hybrid DFT (HSE06) predicts that orthorhombic CaTiO3 (Pnma) has a calculated band gap of 3.93 eV. Experimentally, CaTiO3 (Pnma) has a band gap of 3.4 eV (n-type).
DD-RSH-CAM gives monoclinic IO$_{5}$Pr (C2/c) (remark: 4f levels left out) a calculated band gap of 4.97 eV.
an optimally tuned hybrid with spin-orbit coupling predicts that orthorhombic strontium metaborate (SrB$_{2}$O$_{4}$) (Pbcn) has a calculated band gap of 8.71 eV.
hybrid DFT (HSE06) gives orthorhombic cesium tin iodide (CsSnI$_{3}$) (Pnma) a calculated band gap of 2.72 eV.
r2SCAN+rVV10 predicts that Sr3WO6 (R-3) has a calculated band gap of 3.68 eV.
hybrid DFT (HSE06) predicts that tetragonal Ba$_{2}$Ge$_{2}$OSc$_{2}$ (I4/mmm) has a calculated band gap of 0.00 eV.
HSE06+D3 predicts that rhombohedral AlCuP$_{2}$S$_{6}$ (R3) has a calculated band gap of 3.45 eV.
r2SCANh predicts that Mg16Zn16TeS31 (Imm2) has a calculated band gap of 3.60 eV.
DD-r2SCANH with spin-orbit coupling predicts that tetragonal AlCu$_{2}$GaS$_{4}$ (I-4) has a calculated band gap of 2.83 eV.
HSE06 with spin-orbit coupling predicts that monoclinic B$_{3}$O$_{6}$Sc (C2) has a calculated band gap of 6.21 eV.
hybrid DFT (HSE06) predicts that monoclinic AgGaSe$_{3}$Zn (Cm) has a calculated band gap of 1.06 eV.
hybrid DFT (HSE06) predicts that Nd5Ga3 (I4/mcm) (remark: 4f levels left out) has a calculated band gap of 0.00 eV.